Simulation summary

| compound | symmetry | case | functional | remark | result |
|---|---|---|---|---|---|
| monoclinic GaAl$_{2}$BAs$_{4}$ | Cm | - | DFT (PBEsol) | doubtful: the gap is so narrow that the bands may be inverted | m$_{h}$* (harmonic average over directions) 0.194 m₀ |
| CrAsS4 | - | sheet, +2.25% biaxial strain in its plane | r2SCAN meta-GGA | not the ground state | electron affinity χ 5.58 eV |
| Ag5NiSn2 | Pm | - | DFT (PBEsol) | - | density of states N(E) averaged over approximately E$_{F}$ ± 0.4 eV 0.385 states/eV per atom |
| Sr2PbTi3O9 | P4/mmm | +0.5% biaxial strain in the (001) plane | PET-MAD-S 1.6 (machine-learned potential) | - | energy relative to the unstrained structure 0.658 meV/atom; average of the two in-plane principal stresses (tension taken as positive) 1.742 GPa |